Calculated properties

Pb3(CO3)2F2 [No. 5] / r2SCAN+rVV10 / frequency of the softest optical mode at the Brillouin-zone center 41 cm⁻¹ / highest zone-centre vibrational frequency including the LO shift 1512 cm⁻¹
N3S4Cl [No. 63] / r2SCAN+D4 / theoretical density 1.97 g cm⁻³ / energy above the lowest-energy combination of other phases 415 meV per atom
rock-salt RbF [Fm-3m] / r2SCAN+U / magnetic moment 0.00 μB per atom
potassium lanthanum magnesium arsenide KLaMg4As4 [No. 15] / DFT-r2SCAN / magnetic moment 0.00 μB per atom
Mg2Ni5O4F6 [No. 166] / r2SCAN+U / V/N 10.7 Å³/atom
intermetallic Ba2Rh9Cd2Zn6 [No. 166] / DFT-r2SCAN / V/N 17.2 Å³/atom
LiYSiO4 [No. 9] / DFT-r2SCAN / magnetic moment 0.00 μB per atom
CrFeNi2 [I4/mmm], j: 0.7, double counting: fixed, kelvin: 600 / PBEsol+DMFT at 600 K with J = 0.7 eV and a fixed double counting, paramagnetic / paramagnetic DMFT band gap 0.0 eV / mass enhancement m*/m from DFT+DMFT 2.6 / Sommerfeld coefficient γ per formula unit from DMFT 54.9 mJ/(mol K²) / largest screened local moment along one axis from paramagnetic DMFT 1.5 μ_B / maximum DMFT instantaneous local moment √⟨m_z²⟩ 2.58 μ_B
intermetallic Ta2Os2Ga [No. 166] / DFT-r2SCAN / G 119 GPa / Young's modulus 310 GPa
cesium gallium tin bromide Cs2GaSnBr6 [No. 160] / r2SCAN+rVV10 / magnetic moment 0.00 μB per atom
sodium cobalt fluoride NaCo2F6 [No. 5] / r2SCAN+U (remark: the magnetic order is undecided) / magnetic moment 0.00 μB per atom
CaRu2O6 [P-31m] / DFT-r2SCAN / theoretical density 4.93 g cm⁻³ / energy above the lowest-energy combination of other phases -45 meV per atom / cohesive energy 5.18 eV atom⁻¹
Ca(ClO4)2·4H2O [No. 70] / an optimally tuned hybrid / computed Eg 10.76 eV
MnHfN2 [P2/c] / DFT-r2SCAN / theoretical density 9.46 g cm⁻³ / energy above the lowest-energy combination of other phases 45 meV per atom / cohesive energy 6.08 eV atom⁻¹
Sr2Cr(BO3)2 [No. 12] / r2SCAN+rVV10 / G 43 GPa
titanium chromium antimonide Ti5CrSb2 [No. 140] / DFT-r2SCAN / magnetic moment 0.00 μB per atom
hafnium iron silicide HfFe4Si2 [No. 58] / DFT-r2SCAN / theoretical density 8.37 g cm⁻³ / cohesive energy 5.28 eV atom⁻¹ / density of states at the Fermi level 0.42 per eV per atom
zircon-type SmAsO4 / DFT-r2SCAN (remark: 4f moments left out) / magnetic moment 0.00 μB per atom
yttrium copper silicide YCu2Si2 [No. 139] / DFT-r2SCAN / G 79.6 GPa / Young's modulus 197 GPa
Ti2Te2Se [No. 166] / r2SCAN+rVV10 / ΔEf -0.96 eV atom⁻¹
LiIn5Se4S4 [No. 216] / r2SCAN+rVV10 / computed Eg 0.47 eV
barium strontium tantalum oxide Ba4Sr2Ta2O11 [No. 1] / DFT-HSE06 / magnetic moment 0.00 μB per atom
ZrAsTe [No. 62] / DFT-r2SCAN / V/N 22.5 Å³/atom
Re3B [C2/m], no spin / DFT-r2SCAN / ΔEf -0.23 eV atom⁻¹